Computed values

Formula & Theory & Remark & Nearest-neighbor Ru distance at the saddle point of the minimum-barrier hop [Å] & Transition-state height above the clean surface's topmost atom, for the lowest-barrier hop [Å] & net atomic charge from Bader analysis at the saddle of the easiest hop [e] & Magnitude of the Hirshfeld atomic spin population N↑ − N↓ of the adatom at the easiest hop's saddle point [Bohr magnetons] \\
\hline
a single Co adatom on Ru(0001) with Cu in a quarter of its top layer & r²SCAN+rVV10 & the slab's magnetism may be an artefact; the added element's arrangement is assumed & 2.33 & 1.75 & 0.22 & 2.24 \\